Simulation summary

Within r²SCAN+U+rVV10, a LiCuO₂(010) slab (Pmmn) is found to have an ionization potential of 6.43 eV.
a sodium diselenide(101̄0) slab (P6₃/mmc) was studied in r²SCAN+rVV10, where its ionization potential equals 3.55 eV.
a gallium borate(101̄2) slab (P6₃22) was studied in DFT-r2SCAN, where its ionization potential equals 7.37 eV.
The (100) face of WO(P₂O₇) (C2/m) was studied in r²SCAN+rVV10, where its ionization potential equals 8.47 eV.